r2SCAN predicts that NiAl (Pm-3m) (under a constant hydrostatic pressure of 8 GPa, in shear on (110) along [001], other stresses relaxed, stress and strain counted from the hydrostatic state) (remark: not checked against measurements; approximate; only a few wavevectors were tested) has an ideal strength (true stress, limited by elastic instability) of 20.6 GPa and a γ_eng at first instability of 19.1 %.

r2SCAN gives metallic rhodium (Fm-3m) (stretched along [100] with all other stress components relaxed to a constant 2 GPa hydrostatic tension, stress and strain in excess of their hydrostatic values) (remark: not checked against measurements; run without spin, though a magnetic state lies lower at the highest stress; approximate; only a few wavevectors were tested) an ideal strength (true stress, limited by phonon instability) of 26.8 GPa and an engineering strain at which the crystal first becomes unstable in tension of 10.6 %.

r2SCAN gives wolfram (Im-3m) ([110] tensile deformation with full transverse and shear relaxation) (remark: not checked against measurements; approximate; only a few wavevectors were tested) an ideal strength (true stress, limited by elastic instability) of 51.0 GPa and an engineering strain at which the crystal first becomes unstable in tension of 20.7 %.

r2SCAN gives tungsten silicide (I4/mmm) (C11b phase, under uniaxial tensile stress along [001]) (remark: not checked against measurements; approximate; only a few wavevectors were tested) an ideal strength (true stress, limited by phonon instability) of 33.2 GPa and an engineering strain at which the crystal first becomes unstable in tension of 9.5 %.

r2SCAN predicts that gallia (C2/m) (beta gallium oxide type, a longest, b shortest, beta = 104 deg, stretched along [010] with all other strains free to relax) (remark: not checked against measurements; approximate; only a few wavevectors were tested) has an ideal strength (true stress, limited by elastic instability) of 18.1 GPa and an engineering strain at which the crystal first becomes unstable in tension of 8.5 %.

r2SCAN gives platinum (Fm-3m) (under (111)[-1-12] shear, all other stress components relaxed) (remark: not checked against measurements; a lower, probably false magnetic state was set aside; approximate; only a few wavevectors were tested) an ideal strength (true stress, limited by elastic instability) of 2.53 GPa and a γ_eng at first instability of 5.6 %.

r2SCAN predicts that HfO2 (P21/c) (baddeleyite structure, axes a < b < c, β = 100°, in uniaxial strain normal to (100), lateral lattice held) (remark: not checked against measurements; approximate; only a few wavevectors were tested) has an ideal strength (true stress, limited by elastic instability) of 32.2 GPa and an engineering strain at which the crystal first becomes unstable in tension of 10.3 %.

r2SCAN predicts that aluminium (Fm-3m) ([211] tensile deformation with full transverse and shear relaxation) (remark: not checked against measurements; approximate; only a few wavevectors were tested) has an ideal strength (true stress, limited by phonon instability) of 9.16 GPa and an engineering strain at which the crystal first becomes unstable in tension of 14.4 %.

r2SCAN gives elemental ruthenium (P6_3/mmc) (under uniaxial compression along [2-1-10], all other stress components relaxed) (remark: not checked against measurements; approximate; only a few wavevectors were tested) an ideal strength (true stress, limited by phonon instability) of 106.1 GPa and a nominal compressive strain at the onset of instability of 13.0 %.